* orthorhombic Ag2PdLa3 in Cmmm, #65: DFT (r2SCAN) position of the reflectivity dip 620 nm, R_min at the reflectivity dip 43 %
* tetragonal ScBa2O4 in I4/mmm, #139: DFT (r2SCAN) position of the reflectivity dip 540 nm, R_min at the reflectivity dip 4 %